Crystal & Symmetry & Method & Remark & Result \\
\hline
MgSnH6 & R-3 & DFT (PBEsol) & - & elastic constant C13 14.26 GPa; elastic constant C33 64.40 GPa; elastic constant C44 32.16 GPa; longitudinal speed of sound in a polycrystal 4.298 km/s; transverse speed of sound in a polycrystal 2.838 km/s; elastic Debye temperature 425.7 K \\
SnAl2CaO6 & P-3m1 & rev-vdW-DF2 & - & elastic constant C13 153.2 GPa; elastic constant C33 225.2 GPa; elastic constant C44 97.19 GPa; Poisson's ratio (Hill average) 0.338 \\
GaCoU & P-62m & r2SCAN meta-GGA & doubtful & elastic constant C13 100.6 GPa; elastic constant C33 212.5 GPa; elastic constant C44 74.83 GPa; largest spin moment on one atom 1.827 μB; Poisson's ratio (Hill average) 0.313; longitudinal speed of sound in a polycrystal 3.972 km/s \\
AuSrO2 & R-3m & r2SCAN meta-GGA & - & elastic constant C13 57.80 GPa; elastic constant C33 142.0 GPa; elastic constant C44 6.57 GPa; Poisson's ratio (Hill average) 0.400; longitudinal speed of sound in a polycrystal 3.485 km/s; transverse speed of sound in a polycrystal 1.426 km/s \\
TlLiKP & R3m & PBEsol+D3(BJ) & - & elastic constant C13 15.21 GPa; elastic constant C33 40.14 GPa; elastic constant C44 14.56 GPa; Poisson's ratio (Hill average) 0.257; longitudinal speed of sound in a polycrystal 3.231 km/s; transverse speed of sound in a polycrystal 1.847 km/s \\
Ga2O6BrCl & R3m & DFT (PBEsol) & - & elastic constant C13 7.86 GPa; elastic constant C33 15.68 GPa; elastic constant C44 7.95 GPa; Poisson's ratio (Hill average) 0.245; longitudinal speed of sound in a polycrystal 2.914 km/s; transverse speed of sound in a polycrystal 1.692 km/s \\
GaFe5Si2 & I4/mmm & DFT-LDA & - & elastic constant C13 189.3 GPa; elastic constant C33 430.7 GPa; elastic constant C44 173.5 GPa; largest spin moment on one atom 2.154 μB; magnetocrystalline anisotropy (positive for an easy axis) -0.005 meV/atom; magnetocrystalline anisotropy per volume (positive for an easy axis) -0.078 MJ/m³ \\
Ni2RuW & I4/mmm & DFT (PBEsol) & - & elastic constant C13 218.1 GPa; elastic constant C33 398.1 GPa; elastic constant C44 172.4 GPa; Poisson's ratio (Hill average) 0.313; longitudinal speed of sound in a polycrystal 5.824 km/s; transverse speed of sound in a polycrystal 3.038 km/s \\